Computed values

Within PBEsol, Ga_Ge (site 3 of 3) in Ca₅Ge₃O [Fmmm] (1 in every 12 substituted) is found to have a lattice constant a of 10.83 Å, a lattice constant b of 10.90 Å, a lattice constant c of 14.56 Å, a mean distance from the doped site to its nearest neighbour of 2.418 Å and a change in volume per atom of 0.377 %.

Hg_Cd (site 5 of 5) in Cd₅Zn₂S₇ [P1] (1 in every 10 substituted) was studied in r2SCAN, where its lattice constant a equals 4.034 Å, its lattice constant b equals 6.999 Å, its lattice constant c equals 12.29 Å, its mean distance from the doped site to its 4 nearest neighbours equals 2.562 Å and its change in volume per atom equals 0.166 %.

Pb_Ti in lithium niobate-type magnesium titanate (1 in every 8 substituted) was studied in HSE06, where its lattice constant a equals 5.099 Å, its lattice constant c equals 13.83 Å, its mean distance from the doped site to its 3 nearest neighbours equals 2.071 Å and its change in volume per atom equals 2.473 %.

Within r2SCAN, Ru_Rh in PdRh₂Se₄ [Fd3̄m] (with 12.5% ruthenium) is found to have a lattice constant a of 10.40 Å, a mean distance from the doped site to its 6 nearest neighbours of 2.480 Å and a change in volume per atom of -0.099 %.

Within r2SCAN, Bi_Sn in YIn₂SnSe₄ [P2/m] (1 in every 4 substituted) is found to have a lattice constant a of 7.435 Å, a lattice constant b of 4.165 Å, a lattice constant c of 7.601 Å, a mean distance from the doped site to its 6 nearest neighbours of 3.004 Å and a change in volume per atom of 1.846 %.

Within r2SCAN, Ta₂CN [P6̄m2] is found to have a lattice constant a of 2.991 Å and a lattice constant c of 11.48 Å.

Within r2SCAN, Cd_Tl in RbTlIn₂I₄ [P2/m] (1 in every 4 substituted) is found to have a lattice constant a of 8.655 Å, a lattice constant b of 4.999 Å, a lattice constant c of 8.669 Å, a mean distance from the doped site to its 6 nearest neighbours of 3.383 Å and a change in volume per atom of -1.570 %.

Within HSE06, Pb₂STe [C2/m] is found to have a lattice constant a of 4.401 Å, a lattice constant b of 7.603 Å, a lattice constant c of 7.679 Å, a density of 7.854 g/cm³, a mean distance to the nearest neighbour of 3.052 Å and a shortest distance between two atoms of 3.000 Å.